DFT results

1. antipolar orthorhombic (Pbca) HfO2 with Gd on 3.12% of the cation sites and Ta on 3.12% of the cation sites, stress-free, one quasi-random Hf30GdTaO64 cell: r2SCAN+rVV10 (remark: not checked against measurements; 4f levels left out) calculated band gap (counting any defect levels) 4.3 eV